Calculations on the reaction 3 MoH2Cp2(g) + SiCl4(g) + 14 H2(g) → Mo3Si(s) + 15 C2H4(g) + 4 HCl(g) with RPBE//rev-vdW-DF2 (remark: this method missed its lab check, putting depositions too far uphill) yield a reaction energy (electronic) of -1.47 eV, a free energy change of the reaction at 200 °C, 1 bar of each gas of -2.86 eV, a free energy change of the reaction at 300 °C, 1 bar of each gas of -3.55 eV and a free energy change of the reaction at 400 °C, 1 bar of each gas of -4.18 eV.
Calculations on the reaction Co(Me-amd)2(g) + 2 SiH3N(CH3)2(g) → CoSi2(s) + 2 CH3CHNCH3(g) + 2 CH3NCH2(g) + 2 HCN(g) + 5 H2(g) (Me-amd: N,N'-dimethylacetamidinate) with optB88-vdW//rev-vdW-DF2 (remark: this method missed its lab check, putting depositions too far uphill) yield a reaction energy (electronic) of 4.12 eV, a free energy change of the reaction at 200 °C, 1 bar of each gas of -1.79 eV, a free energy change of the reaction at 300 °C, 1 bar of each gas of -2.82 eV and a free energy change of the reaction at 400 °C, 1 bar of each gas of -3.86 eV.
With optB88-vdW//rev-vdW-DF2, we obtain for the reaction W((CH3)3CN)2(N(CH3)2)2(g) + CH3CH2OH(g) → W(s) + 2 CH3NCH2(g) + CH3CHO(g) + 2 CH3CN(g) + 4 CH4(g) (remark: this method missed its lab check, putting depositions too far uphill) a reaction energy (electronic) of 3.85 eV, a free energy change of the reaction at 200 °C, 1 bar of each gas of -1.95 eV, a free energy change of the reaction at 300 °C, 1 bar of each gas of -3.02 eV and a free energy change of the reaction at 400 °C, 1 bar of each gas of -4.07 eV.
Calculations on the reaction Cu(dmap)2(g) + [Al(N(CH3)2)3]2(g) → Cu(s) + 2 Al(N(CH3)2)2(dmap)(g) + 2 CH3NCH2(g) + H2(g) (dmap: 1-dimethylamino-2-propoxide) with r²SCAN+rVV10//rev-vdW-DF2 (remark: this method missed its lab check, putting depositions too far uphill) yield a reaction energy (electronic) of 0.69 eV, a free energy change of the reaction at 200 °C, 1 bar of each gas of -2.09 eV, a free energy change of the reaction at 300 °C, 1 bar of each gas of -2.59 eV and a free energy change of the reaction at 400 °C, 1 bar of each gas of -3.09 eV.
With optB88-vdW//rev-vdW-DF2, we obtain for the reaction Mo((CH3)3CN)2(N(CH3)2)2(g) + 8 O3(g) → Mo(s) + 12 CO2(g) + 15 H2(g) + 2 N2(g) (remark: this method missed its lab check, putting depositions too far uphill) a reaction energy (electronic) of -52.72 eV, a free energy change of the reaction at 200 °C, 1 bar of each gas of -67.35 eV, a free energy change of the reaction at 300 °C, 1 bar of each gas of -69.84 eV and a free energy change of the reaction at 400 °C, 1 bar of each gas of -72.36 eV.